Computed values

NaH4AsO5 [P21/m], Mo substituting for As, 1 in 4; DD-RSH-CAM; computed width of the largest electronic gap close to E_F 6.472 eV; computed energy of the lowest unoccupied state relative to the highest occupied state 6.472 eV; net μ_spin per cell 1 μB; maximum spin magnetic moment on a single atom 0.529 μB
AuCu2In [I-4m2], platinum-on-gold substitution, 1 in 9; HISS; near-Fermi-level density of states (DOS, window half-width ≈ 0.4 eV) 0.239 states/eV per atom